At the PET-OMat-S (machine-learned potential) level, Co2Pt (P-3m1) shows an elastic stiffness c44 of 82.16 GPa, a ν_VRH of 0.292, a longitudinal wave speed cL in a polycrystal of 5.047 km/s, a polycrystalline transverse sound velocity of 2.734 km/s and an elastic Debye temperature θD of 388.4 K. According to PBEsol, AgHg2GaTe4 (I-4) has an elastic stiffness c44 of 22.16 GPa, a ν_VRH of 0.345, a longitudinal wave speed cL in a polycrystal of 3.069 km/s, a polycrystalline transverse sound velocity of 1.492 km/s and an elastic Debye temperature θD of 157.0 K. At the PET-MAD-S 1.6 (machine-learned potential) level, Cd4Zn2Se5Te (P3m1) shows an elastic stiffness c44 of 14.99 GPa, a ν_VRH of 0.338, a longitudinal wave speed cL in a polycrystal of 3.618 km/s, a polycrystalline transverse sound velocity of 1.791 km/s and an elastic Debye temperature θD of 197.7 K. At the MACE-MPA-0 (machine-learned potential) level, CaPbTeO6 (P312) shows an elastic stiffness c44 of 33.77 GPa, a ν_VRH of 0.293, a longitudinal wave speed cL in a polycrystal of 4.873 km/s, a polycrystalline transverse sound velocity of 2.637 km/s and an elastic Debye temperature θD of 358.2 K. According to Stillinger-Weber (force field), HgZn4S5 (I-4) has an elastic stiffness c44 of 28.07 GPa, a ν_VRH of 0.365, a longitudinal wave speed cL in a polycrystal of 4.812 km/s, a polycrystalline transverse sound velocity of 2.221 km/s and an elastic Debye temperature θD of 271.0 K. According to MACE-MPA-0 (machine-learned potential), V3Co2Pt (P4/mmm) has an elastic stiffness c44 of 94.69 GPa, a ν_VRH of 0.319, a longitudinal wave speed cL in a polycrystal of 5.515 km/s, a polycrystalline transverse sound velocity of 2.844 km/s and an elastic Debye temperature θD of 406.2 K. According to MACE-MPA-0 (machine-learned potential), Cd2SnS3 (P-3m1) has an elastic stiffness c44 of 30.01 GPa, a ν_VRH of 0.336, a longitudinal wave speed cL in a polycrystal of 4.279 km/s, a polycrystalline transverse sound velocity of 2.126 km/s and an elastic Debye temperature θD of 252.7 K. At the MACE-MPA-0 (machine-learned potential) level, Bi2FeScO6 (P4/mmm) shows an elastic stiffness c44 of 70.65 GPa, a ν_VRH of 0.280, a longitudinal wave speed cL in a polycrystal of 5.593 km/s, a polycrystalline transverse sound velocity of 3.092 km/s and an elastic Debye temperature θD of 438.5 K.